formula; system; method; remark; solute binding energy relative to a substitutional site in bulk Al₃Sc, negative if bound [eV]
zinc atom in place of aluminum at the Σ5 [001](310) symmetric tilt grain boundary in L12 Al₃Sc; Al substitutional site, 0.9 Å off the boundary plane, 1 solute/1.06 nm²; r²SCAN; not checked against measurements; -0.27